{"formula": "tetragonal PbSiO4", "sg": "I4_1/amd", "case": "(112) surface plane", "xc": "DFT-r2SCAN", "surface energy γ [J/m2]": 0.89}
{"formula": "triclinic MnGe16MoSi6O48", "sg": "P1", "case": "(101) surface plane", "xc": "DFT-r2SCAN", "remark": "may be polar", "surface energy γ [J/m2]": 1.15}
{"formula": "cubic AuMgLi", "sg": "F-43m", "case": "(111) surface plane", "xc": "DFT-r2SCAN", "surface energy γ [J/m2]": 0.54}
{"formula": "triclinic Ga23GdB8N32", "sg": "P1", "case": "(012) surface plane", "xc": "DFT-r2SCAN", "remark": "may be polar", "surface energy γ [J/m2]": 1.76}
{"formula": "triclinic W2La5SrO12Cl5", "sg": "P-1", "case": "(1-20) surface plane", "xc": "r²SCAN+rVV10", "surface energy γ [J/m2]": 0.70}
{"formula": "rhombohedral Lu3BiB4O12", "sg": "R3", "case": "(11-23) surface plane", "xc": "DFT-r2SCAN", "remark": "perhaps lowered by a distortion", "surface energy γ [J/m2]": 1.08}
{"formula": "Cd3SiO5", "sg": "P4/nmm", "case": "(201) surface", "xc": "DFT-r2SCAN", "surface energy γ [J/m2]": 1.07}
{"formula": "orthorhombic GaNi3Si5", "sg": "Imm2", "case": "(010) surface plane, spin-restricted", "xc": "DFT-r2SCAN", "surface energy γ [J/m2]": 1.37}
{"formula": "hexagonal Ni6HfSi4", "sg": "P-6m2", "case": "(30-31) surface plane, spin-restricted", "xc": "DFT-r2SCAN", "surface energy γ [J/m2]": 1.99}
{"formula": "rhombohedral InYSe3", "sg": "R3m", "case": "(0001) surface plane", "xc": "r²SCAN+rVV10", "remark": "may be polar", "surface energy γ [J/m2]": 0.26}
{"formula": "triclinic Ta2Ti2Sc9C11", "sg": "P-1", "case": "(1-14) surface plane", "xc": "DFT-r2SCAN", "surface energy γ [J/m2]": 1.42}
{"formula": "monoclinic CuSe2O7", "sg": "C2/c", "case": "(011) surface plane", "xc": "r²SCAN+U+rVV10", "surface energy γ [J/m2]": 0.41}
{"formula": "tetragonal ZnPbAg2S4", "sg": "I-4", "case": "(102) surface plane", "xc": "r²SCAN+rVV10", "surface energy γ [J/m2]": 0.55}
{"formula": "cubic W3Hf3N", "sg": "Fd-3m", "case": "(110) surface plane", "xc": "DFT-r2SCAN", "surface energy γ [J/m2]": 2.70}
{"formula": "monoclinic W3SeS5", "sg": "Cc", "case": "(31-4) surface plane", "xc": "r²SCAN+rVV10", "remark": "may be polar", "surface energy γ [J/m2]": 1.40}
{"formula": "orthorhombic AlCuS2", "sg": "Pna2_1", "case": "(110) surface plane", "xc": "r²SCAN+rVV10", "remark": "may be polar", "surface energy γ [J/m2]": 0.84}
{"formula": "Pb2AlNbO6", "sg": "Fm-3m", "case": "(01-12) surface", "xc": "DFT-r2SCAN", "surface energy γ [J/m2]": 0.92}
{"formula": "Ga5Al3GeO14", "sg": "R3", "case": "(10-14) surface", "xc": "DFT-r2SCAN", "remark": "perhaps lowered by a distortion", "surface energy γ [J/m2]": 1.47}
{"formula": "Ba16GdSc15O40", "sg": "Pm", "case": "(20-1) surface", "xc": "DFT-r2SCAN", "surface energy γ [J/m2]": 0.84}
{"formula": "tetragonal RuMn2V5", "sg": "P4/mmm", "case": "(113) surface plane", "xc": "DFT-r2SCAN", "surface energy γ [J/m2]": 2.81}
{"formula": "monoclinic SnCd30Se21S11", "sg": "Cm", "case": "(010) surface plane", "xc": "DFT-r2SCAN", "surface energy γ [J/m2]": 0.40}
{"formula": "orthorhombic Co2Fe3B2", "sg": "Cmmm", "case": "(061) surface plane", "xc": "DFT-r2SCAN", "surface energy γ [J/m2]": 2.47}
{"formula": "tetragonal SnPtPbO6", "sg": "P4_2nm", "case": "(211) surface plane", "xc": "r²SCAN+rVV10", "remark": "may be polar", "surface energy γ [J/m2]": 1.66}
{"formula": "Sr23SiO24", "sg": "Cm", "case": "(001) surface", "xc": "DFT-r2SCAN", "surface energy γ [J/m2]": 0.48}
{"formula": "AgAl2", "sg": "Fm-3m", "case": "(331) surface", "xc": "DFT-r2SCAN", "surface energy γ [J/m2]": 1.11}
{"formula": "monoclinic Ti2LaNaO6", "sg": "C2/m", "case": "(021) surface plane", "xc": "DFT-r2SCAN", "surface energy γ [J/m2]": 1.05}
{"formula": "CsRb2Cu3(AsO4)2", "sg": "R-3m", "case": "(11-20) surface", "xc": "DFT-r2SCAN", "surface energy γ [J/m2]": 0.44}
{"formula": "triclinic Al13MgNaTe20", "sg": "P1", "case": "(10-1) surface plane", "xc": "r²SCAN+rVV10", "surface energy γ [J/m2]": 0.34}
{"formula": "monoclinic Hf4AsN4Te", "sg": "P2/m", "case": "(001) surface plane", "xc": "DFT-r2SCAN", "surface energy γ [J/m2]": 0.79}
{"formula": "MgZn2Cl6", "sg": "C2/c", "case": "(111) surface", "xc": "r²SCAN+rVV10", "surface energy γ [J/m2]": 0.29}
{"formula": "YAP (AlYO3)", "case": "(100) surface plane", "xc": "DFT-r2SCAN", "surface energy γ [J/m2]": 1.68}
{"formula": "monoclinic TaTe2I2", "sg": "C2/m", "case": "(101) surface plane", "xc": "r²SCAN+rVV10", "remark": "perhaps lowered by a distortion", "surface energy γ [J/m2]": 0.19}